First-principles data

PBEsol gives Rh substituting for Ta in double perovskite Sr2AlTaO6 (Fm-3m) (1 in 4) a calculated max. energy gap near E<sub>F</sub> of 2.180 eV and a calculated electronic gap between occupied and empty levels of 0.000 eV.

DD-RSH-CAM gives rhombohedral CaNi<sub>2</sub>P<sub>2</sub>O<sub>8</sub> (R-3) a calculated max. energy gap near E<sub>F</sub> of 8.212 eV, a calculated electronic gap between occupied and empty levels of 8.212 eV and a largest atomic spin magnetic moment of 1.857 μ_B.

GW (G₀W₀@r²SCAN) gives Se substituting for Te in Ag2CdSnTe4 (I-42m) (1 in 16) a calculated max. energy gap near E<sub>F</sub> of 0.326 eV and a calculated electronic gap between occupied and empty levels of 0.326 eV.

HISS gives In2Ga4As3Sb3 (P31m) a calculated max. energy gap near E<sub>F</sub> of 0.642 eV and a calculated electronic gap between occupied and empty levels of 0.642 eV.

HSE06 predicts that a neutral Zr-on-Fe antisite defect in orthorhombic Fe<sub>2</sub>ZrO<sub>5</sub> (Cmcm) (supercell size: 48 atoms) has a calculated max. energy gap near E<sub>F</sub> of 1.930 eV, a calculated electronic gap between occupied and empty levels of 0.495 eV, a total magnetization of the cell of 4 μ_B and a largest atomic spin magnetic moment of 4.110 μ_B.

r²SCAN gives monoclinic CsAlTe<sub>3</sub> (P2<sub>1</sub>/c) a calculated max. energy gap near E<sub>F</sub> of 1.633 eV and a calculated electronic gap between occupied and empty levels of 1.633 eV.

DD-r²SCANH gives a vanadium-on-Zn substitution in ilmenite-type ZnTiO<sub>3</sub> (R-3) (1/14 substitution) a calculated max. energy gap near E<sub>F</sub> of 2.960 eV, a calculated electronic gap between occupied and empty levels of 2.070 eV, a total magnetization of the cell of 3 μ_B and a largest atomic spin magnetic moment of 2.264 μ_B. Measurements on undoped ZnTiO3 (R-3) find a band gap of 3.1 eV.

B3LYP predicts that Si substituting for Ge in Sr2AlGeAs (P-1) (1 in 6) has a calculated max. energy gap near E<sub>F</sub> of 1.025 eV and a calculated electronic gap between occupied and empty levels of 1.025 eV.